Simulation summary

AlRu on amorphous ZrO2 | r²SCAN with HSE06 band edges (remark: a learned potential made the glass; doubtful) | Schottky barrier Φp: 3.987 eV
RuAl on α-Ga2O3(11-20) | r²SCAN | interfacial energy: -2.16 J m-2
amorphous SiO1.45N0.36/InAs | r²SCAN (remark: a learned potential made the glass; this method failed its lab check) | density of the dielectric: 2.407 g cm⁻³ | high-frequency dielectric constant of the insulator: 2.474
film of ScPd on SiGe (100) | r²SCAN with HSE06 band edges (remark: this method failed its lab check) | Schottky barrier Φn: 0.27 eV | Schottky barrier Φp: 0.77 eV
TiAl (110)/Sb2AsS2 (20-1) | r²SCAN+rVV10 (remark: this method failed a lab check: work of separation) | work of interfacial separation: 1.91 J m-2
film of ScAg on InAs (110) | r²SCAN | interfacial energy: -0.95 J m-2
Al(111) on YAlO3(001) (orthorhombic perovskite structure) | r²SCAN+rVV10 | interfacial spacing d: 1.90 angstrom
P-4m2 Ga2AsP(100) [zincblende (110)] on P41212 SiO2(100) | r²SCAN+rVV10 | minimum atom–atom distance between film and substrate: 1.66 angstrom
Te in place of Si at the interface of TiSi(001) on Si(111), 1.95×10¹⁴ per cm² | r²SCAN (remark: a lone dopant may differ; an idealized interface; this method failed its lab check) | Schottky barrier height for electrons, φBn: 0.08 eV | SBH for holes: 0.69 eV
junction between In0.5Al0.5As and GaAs0.625Sb0.375 on a (110) GaP0.4375Sb0.5625 substrate | HSE06 + SOC | conduction band discontinuity ΔEc (positive if higher in GaAs0.625Sb0.375): -0.140 eV | valence band discontinuity ΔEv (positive if higher in In0.5Al0.5As): -0.579 eV | calculated bandgap of In0.5Al0.5As: 1.487 eV | calculated bandgap of GaAs0.625Sb0.375: 0.768 eV
monolayer GeS on Sn(100) | r²SCAN+rVV10 | Wad (unrelaxed): 0.468 J m-2 | height of the monolayer above the substrate surface: 3.111 angstrom | WF of the contact: 4.227 eV | vacuum level change (sheet-covered minus bare surface): 0.106 eV
VH2 (110)/MgTe2 (110) | r²SCAN+rVV10 | minimum atom–atom distance between film and substrate: 2.31 angstrom | interface dipole Δ: -0.47 eV
Hf (0001)/Dy (0001) | r²SCAN+rVV10 | work of interfacial separation: 2.97 J m-2 | minimum atom–atom distance between film and substrate: 3.04 angstrom | contact potential: 1.26 eV
ZrN (100)/AlInN2 (010) [wurtzite (10-10)] contact | r²SCAN+rVV10 with HSE06 band edges (remark: this method failed a lab check: a barrier's change between two metals on one substrate) | Schottky barrier Φn: 0.60 eV | Schottky barrier Φp: 1.92 eV
crystalline W3MoC4 gate electrode on amorphous Al2O3, with 7 interfacial O atoms per nm² | r²SCAN (remark: a learned potential made the glass) | vacuum work function of the separated metal slab: 5.465 eV
Ni(111) on HfO2(−111) (baddeleyite structure) | r²SCAN+rVV10 (remark: this method failed a lab check: a work of adhesion's change between two substrates) | work of separation (WoS): 1.48 J m-2 | min(W_sep, 2γ_metal): 1.48 J m-2 | Young–Dupré contact angle: 114 degrees
W5Si3 (110)/CsAu (110) | r²SCAN+rVV10 (remark: this method failed a lab check: work of separation) | work of interfacial separation: 1.38 J m-2
film of Sc5Sn3 on AlGaSb2 (110) | r²SCAN with HSE06 band edges (remark: this method failed its lab check) | Schottky barrier Φn: 0.37 eV | Schottky barrier Φp: 0.47 eV
film of Hf2Ni on c-BN (001) | r²SCAN with HSE06 band edges (remark: this method failed its lab check) | Schottky barrier Φn: 3.37 eV | Schottky barrier Φp: 2.41 eV
amorphous Zr0.7Ti0.3O1.71N0.19/4H-SiC | dielectric-dependent PBE0 (remark: a learned potential made the glass) | calculated insulator band gap: 4.453 eV
Ni2B (110)/Sr2PdO3 (001) | r²SCAN+rVV10 (remark: this method failed a lab check: work of separation) | work of interfacial separation: 2.10 J m-2
Pt in place of Mo at the interface of MoSi2(001) on Si(110), 1.59×10¹⁴ per cm² | r²SCAN (remark: a lone dopant may differ; an idealized interface; this method failed its lab check) | Schottky barrier height for electrons, φBn: 0.56 eV | SBH for holes: 0.22 eV
Mo3Cu gate electrode on amorphous ZrO2 | r²SCAN with HSE06 band edges (remark: a learned potential made the glass; doubtful) | Schottky barrier Φp: 3.892 eV
Lu3Si5 on InGaAs2(110) | r²SCAN | interfacial energy: -0.15 J m-2
amorphous Tb2O3/monolayer WSe2 | dielectric-dependent PBE0 (remark: a learned potential made the glass; this method failed its lab check; 4f levels left out) | calculated insulator band gap: 5.158 eV
Pd2Si (10-10)/tetragonal BaTiO3 (110) | r²SCAN+rVV10 (remark: this method failed a lab check: work of separation) | work of interfacial separation: 1.13 J m-2
GaGeTe (0001)/hexagonal MoTe2 (0001) | r²SCAN+rVV10 | work of interfacial separation: 0.24 J m-2 | minimum atom–atom distance between film and substrate: 3.94 angstrom | interface dipole Δ: -0.04 eV
NaTaO3/KTaO3 on CaSnO3(001) | a dielectric-dependent hybrid + SOC | valence band discontinuity ΔEv (positive if higher in NaTaO3): 0.027 eV | calculated bandgap of NaTaO3: 4.192 eV | calculated bandgap of KTaO3: 3.811 eV
film of Gd on InAlP2 (001) | r²SCAN with HSE06 band edges (remark: this method failed a lab check: a barrier's change between two contacts on one III–V crystal; this method failed a lab check: a barrier's change between two nitrides or other such compounds on Si or Ge; 4f levels left out) | Schottky barrier Φn: 0.93 eV | Schottky barrier Φp: 1.30 eV
Au (001)/W-terminated WC (0001) interface | r²SCAN+rVV10 | work of separation (WoS): 4.14 J m-2 | min(W_sep, 2γ_metal): 2.79 J m-2 | Young–Dupré contact angle: 0 degrees | interfacial spacing d: 2.20 angstrom
lead replacing germanium or silicon at the interface of Si0.5Ge0.5 grown on (001)-oriented germanium, 1.55×10¹⁴ per cm² | HSE (remark: the alloy is an ordered stand-in) | E_seg (from bulk Ge): -0.02 eV | segregation energy from bulk Si0.5Ge0.5: -0.04 eV | energy to move the dopant from the germanium interior to the Si0.5Ge0.5 interior: 0.02 eV | change in the band discontinuities (Si0.5Ge0.5 minus germanium): 0.00 eV
film of Ni3Sn4 on AlGaN2 (0001) | r²SCAN with HSE06 band edges (remark: this method failed its lab check) | Schottky barrier Φn: 1.35 eV | Schottky barrier Φp: 2.83 eV